Calculated properties

crystal; symmetry; case; theory; frequency below which heat is carried (50%) [cm-1]; frequency below which heat is carried (90%) [cm-1]
Al8C3N4; R-3m, no. 166; at 300 K; r2SCAN meta-GGA; 167; 349
BaMgO2; Cmcm, no. 63; at 300 K; r2SCAN meta-GGA; 67; 363
Ba2NiWO6; Fm-3m; at 600 K; r2SCAN+U; 76; 359
Ca2HfO4; Pbca, no. 61; at 600 K; r2SCAN meta-GGA; 67; 243
Y3Mg2VS8; R-3m; at 300 K; r2SCAN meta-GGA; 44; 104
NiFeGaO4; Imma; at 600 K; r2SCAN+U; 74; 209
jacobsite (Fe2MnO4); -; at 600 K; r2SCAN+U; 64; 195
GaSi23; Pm-3n, no. 223; at 300 K; r2SCAN meta-GGA; 94; 240
Ba2La2Se5; Cmce, no. 64; at 600 K; r2SCAN+rVV10; 36; 108
Ba2CuO6Te; I4/mmm, no. 139; at 600 K; r2SCAN meta-GGA; 78; 348
Ni3TeO6; R3; at 300 K; r2SCAN+U; 77; 150
Tl3Ca2USe6; C2/m; at 300 K; r2SCAN+rVV10; 22; 98
Nd4N2Se3; C2/c; at 600 K; r2SCAN meta-GGA; 42; 176
Mo3O14P2Sr; P21/m, no. 11; at 300 K; r2SCAN+U; 49; 224
diopside (CaMgO6Si2); -; at 600 K; r2SCAN meta-GGA; 105; 461
Cu2S3Si; Fdd2, no. 43; at 300 K; r2SCAN meta-GGA; 35; 59
MnRuSnTa; F-43m, no. 216; at 300 K; r2SCAN meta-GGA; 94; 190
kagome FeSn; -; at 300 K; r2SCAN meta-GGA; 66; 209
I6RuZr; P31m, no. 157; at 300 K; r2SCAN+rVV10; 31; 72
O2RbTl; R-3m, no. 166; at 300 K; r2SCAN meta-GGA; 67; 134
cristobalite-like GeSe2; I-42d, no. 122; at 600 K; r2SCAN+rVV10; 39; 102
Ba3S7Sb2; C2/c, no. 15; at 300 K; r2SCAN+rVV10; 27; 54
Gd2IrO6; P212121, no. 19; at 300 K; r2SCAN meta-GGA; 43; 91
BaY2PdO5; P4/mbm; at 300 K; r2SCAN meta-GGA; 70; 305